Computed values

[r²SCAN on a learned potential's paths] Cu2MgSiS4 in Pmn21, Cu migration by the vacancy mechanism, charge: 1, path: the easiest that leads in all three directions: energy barrier for 3D migration = 1.34 eV
[r²SCAN+rVV10 on a learned potential's paths] HgCdTe2 in P-4m2, Te migration by the interstitial mechanism, path: the easiest that leads in all three directions: energy barrier for 3D migration = 0.37 eV
[r²SCAN on a learned potential's paths] B2 RuAl in #221, Al_i migration, path: the easiest that leads in all three directions: energy barrier for 3D migration = 0.55 eV
[r²SCAN on a learned potential's paths] TmPdAs in Pnma, Tm migration by the vacancy mechanism, path: the easiest that leads in all three directions: energy barrier for 3D migration = 2.14 eV
[r²SCAN+U on a learned potential's paths] hexagonal perovskite BaNiO3, Ba_i migration, ion charge: 2, path: the easiest that leads in all three directions: energy barrier for 3D migration = 1.31 eV
[r²SCAN+rVV10 on a learned potential's paths] Nb2Te3 in C2/m, Te migration by the vacancy mechanism, path: the easiest that leads in all three directions: energy barrier for 3D migration = 2.34 eV
[r²SCAN on a learned potential's paths] CuZrTiSe4 in #74, Cu_i migration, path: the easiest that leads in all three directions: energy barrier for 3D migration = 0.31 eV
[r²SCAN on a learned potential's paths] Y4Zr3O12 in #2, O vacancy (Vac_O) diffusion, ion charge: -2, path: the easiest that leads in all three directions: energy barrier for 3D migration = 1.12 eV
[r²SCAN on a learned potential's paths] monoclinic ZnAs2, Zn vacancy (Vac_Zn) diffusion, path: the easiest that leads in all three directions: energy barrier for 3D migration = 1.96 eV
[r²SCAN on a learned potential's paths] 3R-AgAlO2, Ag_i migration, ion charge: 1, path: the easiest that leads in all three directions: energy barrier for 3D migration = 5.45 eV
[r²SCAN+U on a learned potential's paths] pyroxmangite (MnSiO3), Mn vacancy (Vac_Mn) diffusion, ion charge: 2, path: the easiest that leads in all three directions: energy barrier for 3D migration = 2.08 eV
[r²SCAN on a learned potential's paths] Zr6PtSe2 in P-62m, Se migration by the vacancy mechanism, path: the easiest that leads in all three directions: energy barrier for 3D migration = 3.04 eV
[r²SCAN+rVV10 on a learned potential's paths] K2PtCl4 in P4/mmm, K migration by the interstitial mechanism, charge: 1, path: the easiest that leads in all three directions: energy barrier for 3D migration = 0.77 eV
[r²SCAN on a learned potential's paths] MAX-phase Zr2InN, N_i migration, path: the easiest that leads in all three directions: energy barrier for 3D migration = 2.63 eV
[r²SCAN on a learned potential's paths] ZnInGaO4 in #160, O vacancy (Vac_O) diffusion, ion charge: -2, path: the easiest that leads in all three directions: energy barrier for 3D migration = 1.82 eV
[r²SCAN on a learned potential's paths] CdGeP2 chalcopyrite, Cd_i migration, ion charge: 2, path: the easiest that leads in all three directions: energy barrier for 3D migration = 0.29 eV
[r²SCAN on a learned potential's paths] Fe4Ga in I4/m, Fe migration by the vacancy mechanism, path: the easiest that leads in all three directions: energy barrier for 3D migration = 0.82 eV
[r²SCAN+rVV10 on a learned potential's paths] Ba4SnS5 in I4, Ba migration by the vacancy mechanism, charge: 2, path: the easiest that leads in all three directions: energy barrier for 3D migration = 1.27 eV
[r²SCAN on a learned potential's paths] Mo3N2 in R-3m, N migration by the vacancy mechanism, path: the easiest that leads in all three directions: energy barrier for 3D migration = 4.58 eV
[r²SCAN on a learned potential's paths] Cu6Sn5 in #15, Cu vacancy (Vac_Cu) diffusion, path: the easiest that leads in all three directions: energy barrier for 3D migration = 1.34 eV
[r²SCAN on a learned potential's paths] ullmannite-type IrSbS, S_i migration, path: the easiest that leads in all three directions: energy barrier for 3D migration = 1.08 eV
[r²SCAN on a learned potential's paths] CuAu-ordered In0.5Ga0.5P in #115, In_i migration, ion charge: 3, path: the easiest that leads in all three directions: energy barrier for 3D migration = 0.95 eV
[r²SCAN on a learned potential's paths] G-La2Si2O7 in #14, La vacancy (Vac_La) diffusion, ion charge: 3, path: the easiest that leads in all three directions: energy barrier for 3D migration = 2.71 eV
[r²SCAN on a learned potential's paths] ordered Cd0.25Zn0.75Se in #215, Se_i migration, path: the easiest that leads in all three directions: energy barrier for 3D migration = 0.30 eV
[r²SCAN+rVV10 on a learned potential's paths] Hf2Te3 in #148, Te vacancy (Vac_Te) diffusion, path: the easiest that leads in all three directions: energy barrier for 3D migration = 2.41 eV
[r²SCAN on a learned potential's paths] Cu2CdSiTeSe3 in #8, Cu_i migration, ion charge: 1, path: the easiest that leads in all three directions: energy barrier for 3D migration = 0.32 eV
[r²SCAN+rVV10 on a learned potential's paths] Li2SnSe3 in #9, Li_i migration, ion charge: 1, path: the easiest that leads in all three directions: energy barrier for 3D migration = 0.34 eV
[r²SCAN+rVV10 on a learned potential's paths] alpha-As2Te3, Te_i migration, path: the easiest that leads in all three directions: energy barrier for 3D migration = 1.45 eV
[r²SCAN on a learned potential's paths] La5ScZn4 in #123, La_i migration, path: the easiest that leads in all three directions: energy barrier for 3D migration = 1.04 eV
[r²SCAN+U on a learned potential's paths] Ba3V2O7 in #139, O vacancy (Va_O) diffusion, ion charge: -2, path: the easiest that leads in all three directions: energy barrier for 3D migration = 2.45 eV
[r²SCAN on a learned potential's paths] CaHgSn in #186, Ca vacancy (Vac_Ca) diffusion, path: the easiest that leads in all three directions: energy barrier for 3D migration = 1.80 eV
[r²SCAN on a learned potential's paths] Sr2Zr7O16 in #148, O vacancy (Vac_O) diffusion, ion charge: -2, path: the easiest that leads in all three directions: energy barrier for 3D migration = 2.22 eV